Calculated properties

## WNi5Cu3 (Pmmn), (001) surface
r2SCAN meta-GGA results
remark: on (001), next to Cu
r²SCAN barrier height ΔE‡ for dissociating adsorbed H<sub>2</sub>O: 0.81 eV
r2SCAN E<sub>act</sub> for surface dissociation of H<sub>2</sub>O (gas-phase initial state): 0.29 eV
adsorption energy ΔE<sub>ads</sub> of H<sub>2</sub>O dissociated into neighboring fragments, calculated with r2SCAN: -0.91 eV
transition-state (TS) energy for H<sub>2</sub>O splitting at the r2SCAN level: 0.29 eV

## cubic Pt<sub>3</sub>Al(111) surface
r2SCAN meta-GGA results
remark: on (111), O next to Al, H to Pt
r²SCAN barrier height ΔE‡ for dissociating adsorbed H<sub>2</sub>O: 0.45 eV
transition-state (TS) energy for H<sub>2</sub>O splitting at the r2SCAN level: -0.12 eV

## tetragonal LiPt<sub>4</sub>CuZnAl(112) surface (No. 123)
r2SCAN meta-GGA results
remark: on (112), O next to Al, H to Pt
r²SCAN barrier height ΔE‡ for dissociating adsorbed H<sub>2</sub>O: 0.45 eV
transition-state (TS) energy for H<sub>2</sub>O splitting at the r2SCAN level: -0.19 eV

## ScTi4N5 (Immm), (010) surface
r2SCAN meta-GGA results
remark: on (010), O next to Sc, H to N and Sc
r²SCAN barrier height ΔE‡ for dissociating adsorbed H<sub>2</sub>O: 0.18 eV
transition-state (TS) energy for H<sub>2</sub>O splitting at the r2SCAN level: -0.45 eV

## Ta5Zn (P4/mmm), (001) surface
r2SCAN meta-GGA results
remark: on the Ta side of (001), next to Ta
r²SCAN barrier height ΔE‡ for dissociating adsorbed H<sub>2</sub>O: 0.27 eV
adsorption energy ΔE<sub>ads</sub> of H<sub>2</sub>O dissociated into neighboring fragments, calculated with r2SCAN: -2.40 eV
transition-state (TS) energy for H<sub>2</sub>O splitting at the r2SCAN level: -0.55 eV

## Ruddlesden–Popper Sr<sub>3</sub>Ir<sub>2</sub>O<sub>7</sub>(100) surface (No. 15)
r2SCAN meta-GGA results
remark: on (100), O next to Sr, H to O and Sr
r²SCAN barrier height ΔE‡ for dissociating adsorbed H<sub>2</sub>O: 0.04 eV

## orthorhombic Pt₂CuB(130) surface (Cmcm)
r2SCAN meta-GGA results
remark: on (130), O next to B, H to Pt
r²SCAN barrier height ΔE‡ for dissociating adsorbed H<sub>2</sub>O: 0.30 eV
transition-state (TS) energy for H<sub>2</sub>O splitting at the r2SCAN level: -0.21 eV

## MgIr3Ge2 (Pnma), (001) surface
r2SCAN meta-GGA results
remark: on (001), O next to Mg, H to Ir
r²SCAN barrier height ΔE‡ for dissociating adsorbed H<sub>2</sub>O: 0.37 eV
transition-state (TS) energy for H<sub>2</sub>O splitting at the r2SCAN level: -0.49 eV

## rhombohedral Ti<sub>16</sub>Ge<sub>5</sub>N<sub>12</sub>(0001) surface (No. 160)
r2SCAN meta-GGA results
remark: on (0001), next to Ge
r²SCAN barrier height ΔE‡ for dissociating adsorbed H<sub>2</sub>O: 0.54 eV
r2SCAN E<sub>act</sub> for surface dissociation of H<sub>2</sub>O (gas-phase initial state): 0.44 eV
adsorption energy ΔE<sub>ads</sub> of H<sub>2</sub>O dissociated into neighboring fragments, calculated with r2SCAN: -0.48 eV
transition-state (TS) energy for H<sub>2</sub>O splitting at the r2SCAN level: 0.44 eV

## orthorhombic Y<sub>2</sub>In<sub>12</sub>Sn<sub>10</sub>PTe<sub>23</sub>(010) surface (No. 44)
r2SCAN meta-GGA results
remark: on the Y2In6Sn4PTe11 side of (010), O next to Y, H to P and Y
r²SCAN barrier height ΔE‡ for dissociating adsorbed H<sub>2</sub>O: 0.61 eV
transition-state (TS) energy for H<sub>2</sub>O splitting at the r2SCAN level: -0.29 eV

## Pt3Si (P4/nmm), (001) surface
r2SCAN meta-GGA results
remark: on the second side of (001), O next to Si, H to Pt and Si
r²SCAN barrier height ΔE‡ for dissociating adsorbed H<sub>2</sub>O: 0.21 eV
transition-state (TS) energy for H<sub>2</sub>O splitting at the r2SCAN level: -0.21 eV

## Pb6Zr15N10 (P-3m1), (0001) surface
r2SCAN meta-GGA results
remark: on (0001), next to Pb
r²SCAN barrier height ΔE‡ for dissociating adsorbed H<sub>2</sub>O: 2.14 eV
r2SCAN E<sub>act</sub> for surface dissociation of H<sub>2</sub>O (gas-phase initial state): 2.04 eV
adsorption energy ΔE<sub>ads</sub> of H<sub>2</sub>O dissociated into neighboring fragments, calculated with r2SCAN: 1.80 eV
transition-state (TS) energy for H<sub>2</sub>O splitting at the r2SCAN level: 2.04 eV